Simulation summary

1. homogeneous gas-phase protolytic reaction between RhCl₃ and CH₃OH producing Rh(CH₃O)Cl₂ and HCl: collision-limit rate theory on ωB97M-V//ωB97X-D3(BJ) (remark: this method missed its lab check on rates; no saddle was found, and the real rate may be far lower; a ground state's spin is unsure) common logarithm of an upper bound on the high-pressure-limit reaction probability per collision at 100 °C -3.2, common logarithm of an upper bound on the high-pressure-limit reaction probability per collision at 200 °C -2.7, common logarithm of an upper bound on the high-pressure-limit reaction probability per collision at 300 °C -2.4, common logarithm of an upper bound on the high-pressure-limit reaction probability per collision at 400 °C -2.1
2. the gas-phase ligand exchange HfF4 + Al(CH3)2Cl → HfClF3 + Al(CH3)2F: collision-limit rate theory on ωB97M-V//ωB97X-D3(BJ) (remark: not checked against measurements; no saddle was found, and the real rate may be far lower; the pair may be trapped as a complex) common logarithm of an upper bound on the high-pressure-limit reaction probability per collision at 100 °C -0.1, common logarithm of an upper bound on the high-pressure-limit reaction probability per collision at 200 °C -0.1, common logarithm of an upper bound on the high-pressure-limit reaction probability per collision at 300 °C -0.1, common logarithm of an upper bound on the high-pressure-limit reaction probability per collision at 400 °C -0.1
3. gas-phase ligand-exchange reaction NbF₅ + Zn(C₂H₅)₂ → Nb(C₂H₅)F₄ + Zn(C₂H₅)F: collision-limit rate theory on ωB97M-V//ωB97X-D3(BJ) (remark: not checked against measurements; no saddle was found, and the real rate may be far lower) common logarithm of an upper bound on the high-pressure-limit reaction probability per collision at 100 °C -4.1, common logarithm of an upper bound on the high-pressure-limit reaction probability per collision at 200 °C -3.1, common logarithm of an upper bound on the high-pressure-limit reaction probability per collision at 300 °C -2.5, common logarithm of an upper bound on the high-pressure-limit reaction probability per collision at 400 °C -2.0
4. gas-phase ligand-exchange reaction Al(CH₃)₂Cl + Al(C₂H₅)₃ → Al(C₂H₅)(CH₃)₂ + Al(C₂H₅)₂Cl: ωB97M-V//ωB97X-D3(BJ) (remark: not checked against measurements; no saddle was found, and the real rate may be far lower) common logarithm of an upper bound on the high-pressure-limit reaction probability per collision at 100 °C -0.1, common logarithm of an upper bound on the high-pressure-limit reaction probability per collision at 200 °C -0.1, common logarithm of an upper bound on the high-pressure-limit reaction probability per collision at 300 °C -0.1, common logarithm of an upper bound on the high-pressure-limit reaction probability per collision at 400 °C -0.1
5. homogeneous gas-phase protolytic reaction between GaF₃ and N₂H₄ producing Ga(NH₂NH)F₂ and HF: collision-limit rate theory on ωB97M-V//ωB97X-D3(BJ) (remark: this method missed its lab check on rates; no saddle was found, and the real rate may be far lower; the pair may be trapped as a complex) common logarithm of an upper bound on the high-pressure-limit reaction probability per collision at 100 °C -4.4, common logarithm of an upper bound on the high-pressure-limit reaction probability per collision at 200 °C -3.5, common logarithm of an upper bound on the high-pressure-limit reaction probability per collision at 300 °C -2.9, common logarithm of an upper bound on the high-pressure-limit reaction probability per collision at 400 °C -2.4
6. gas-phase ligand-exchange reaction Rh(CH₂CHCH₂)(CO)₂ + Zn(C₂H₅)₂ → Rh(C₂H₅)(CO)₂ + Zn(CH₂CHCH₂)(C₂H₅): collision-limit rate theory on ωB97M-V//ωB97X-D3(BJ) (remark: not checked against measurements; no saddle was found, and the real rate may be far lower; one step's saddle wasn't found in DFT) common logarithm of an upper bound on the high-pressure-limit reaction probability per collision at 100 °C -12.4, common logarithm of an upper bound on the high-pressure-limit reaction probability per collision at 200 °C -9.7, common logarithm of an upper bound on the high-pressure-limit reaction probability per collision at 300 °C -7.9, common logarithm of an upper bound on the high-pressure-limit reaction probability per collision at 400 °C -6.6
7. the gas-phase ligand exchange HfI4 + BH3 → HfHI3 + BH2I: collision-limit rate theory on ωB97M-V//ωB97X-D3(BJ) (remark: not checked against measurements; no saddle was found, and the real rate may be far lower) common logarithm of an upper bound on the high-pressure-limit reaction probability per collision at 100 °C -14.1, common logarithm of an upper bound on the high-pressure-limit reaction probability per collision at 200 °C -10.7, common logarithm of an upper bound on the high-pressure-limit reaction probability per collision at 300 °C -8.5, common logarithm of an upper bound on the high-pressure-limit reaction probability per collision at 400 °C -6.9
8. the gas-phase abstraction SiH2I2 + CH3 → SiH2I + CH3I: collision-limit rate theory on ωB97M-V//ωB97X-D3(BJ) (remark: no saddle was found, and the real rate may be far lower; a second search found a slower path, over a saddle) common logarithm of an upper bound on the high-pressure-limit reaction probability per collision at 100 °C -9.0, common logarithm of an upper bound on the high-pressure-limit reaction probability per collision at 200 °C -7.0, common logarithm of an upper bound on the high-pressure-limit reaction probability per collision at 300 °C -5.8, common logarithm of an upper bound on the high-pressure-limit reaction probability per collision at 400 °C -4.9
9. gas-phase reaction CoCp(CO) + SiH(OSiH3)3 → CoH(Si(OSiH3)3)Cp(CO), second reactant: a molecular model of a hydride; surface modeled: silica: collision-limit rate theory on ωB97M-V//ωB97X-D3(BJ) (remark: not checked against measurements; no saddle was found, and the real rate may be far lower; needs a change of spin, so may be far slower; the bond is only partly broken in the product) log10 of an upper bound on the reaction probability per collision (300 °C, singlet path, high-pressure limit) -0.5, log10 of an upper bound on the reaction probability per collision (400 °C, singlet path, high-pressure limit) -1.3
10. the gas-phase ligand exchange RhCl(PF3)2 + SiH3N(CH3)2 → Rh(N(CH3)2)(PF3)2 + SiH3Cl: collision-limit rate theory on ωB97M-V//ωB97X-D3(BJ) (remark: not checked against measurements; no saddle was found, and the real rate may be far lower) common logarithm of an upper bound on the high-pressure-limit reaction probability per collision at 100 °C -5.8, common logarithm of an upper bound on the high-pressure-limit reaction probability per collision at 200 °C -4.8, common logarithm of an upper bound on the high-pressure-limit reaction probability per collision at 300 °C -4.2, common logarithm of an upper bound on the high-pressure-limit reaction probability per collision at 400 °C -3.7
11. gas-phase ligand-exchange reaction HfF₄ + AlH₃ → HfHF₃ + AlH₂F: collision-limit rate theory on ωB97M-V//ωB97X-D3(BJ) (remark: not checked against measurements; no saddle was found, and the real rate may be far lower; the pair may be trapped as a complex) common logarithm of an upper bound on the high-pressure-limit reaction probability per collision at 100 °C -2.2, common logarithm of an upper bound on the high-pressure-limit reaction probability per collision at 200 °C -1.5, common logarithm of an upper bound on the high-pressure-limit reaction probability per collision at 300 °C -1.1, common logarithm of an upper bound on the high-pressure-limit reaction probability per collision at 400 °C -0.8
12. protolytic ligand substitution of ScCl₃(g) with (CH₃)₂NNH₂(g) that produces Sc(CH₃N(CH₃)NH)Cl₂(g) and releases HCl(g): collision-limit rate theory on ωB97M-V//ωB97X-D3(BJ) (remark: this method missed its lab check on rates; no saddle was found, and the real rate may be far lower; the pair may be trapped as a complex) common logarithm of an upper bound on the high-pressure-limit reaction probability per collision at 100 °C -2.7, common logarithm of an upper bound on the high-pressure-limit reaction probability per collision at 200 °C -2.4, common logarithm of an upper bound on the high-pressure-limit reaction probability per collision at 300 °C -2.2, common logarithm of an upper bound on the high-pressure-limit reaction probability per collision at 400 °C -2.0
13. homogeneous gas-phase protolytic reaction between ScBr₃ and HCl producing ScBr₂Cl and HBr: collision-limit rate theory on ωB97M-V//ωB97X-D3(BJ) (remark: this method missed its lab check on rates; no saddle was found, and the real rate may be far lower) common logarithm of an upper bound on the high-pressure-limit reaction probability per collision at 100 °C -0.1, common logarithm of an upper bound on the high-pressure-limit reaction probability per collision at 200 °C -0.1, common logarithm of an upper bound on the high-pressure-limit reaction probability per collision at 300 °C -0.1, common logarithm of an upper bound on the high-pressure-limit reaction probability per collision at 400 °C -0.1
14. homogeneous gas-phase protolytic reaction between ScCl₃ and H₂O₂ producing Sc(OOH)Cl₂ and HCl: collision-limit rate theory on ωB97M-V//ωB97X-D3(BJ) (remark: this method missed its lab check on rates; no saddle was found, and the real rate may be far lower) common logarithm of an upper bound on the high-pressure-limit reaction probability per collision at 400 °C -0.1